Computed values

We ran transition-state theory on r²SCAN+rVV10 on one Xe atom in H-free a-SiO_xC_y with 9 at.% C (cell composition Si42C10O64) (at one cell's bottleneck, in a ring of 9 Si and 9 O atoms, centred 2.46 Å from the nearest atom of the undisturbed glass, closest contact Xe to O 2.73 Å) (remark: not checked against measurements; the glass is a bond-switching model; may hold only below about 10^3 Pa; uncertain by an order of magnitude or more; a real film may be far more permeable) and found that its common logarithm of that cell's permeation coefficient in mol/(m s Pa) for a dilute gas at 25 °C is -40.2.
We ran transition-state theory on r²SCAN+rVV10 on one H2 molecule in glassy SiO2 (at one cell's bottleneck, in a ring of 7 Si and 7 O atoms, centred 2.05 Å from the nearest atom of the undisturbed glass, closest contact H to O 2.40 Å) (remark: not checked against measurements; a learned potential made the glass; uncertain by an order of magnitude or more) and found that its common logarithm of that cell's permeation coefficient in mol/(m s Pa) for a dilute gas at 25 °C is -18.9, its common logarithm of that cell's permeation coefficient in mol/(m s Pa) for a dilute gas at 200 °C is -16.7, its common logarithm of that cell's permeation coefficient in mol/(m s Pa) for a dilute gas at 400 °C is -15.5 and its common logarithm of that cell's permeation coefficient in mol/(m s Pa) for a dilute gas at 900 °C is -14.3.